Crystal	Space group	System	Functional	Remark	Highest zone-center phonon frequency [cm-1]
calcite LuBO3	R-3c	on the lattice of InBO3	DFT (PBE)	without LO-TO splitting	1258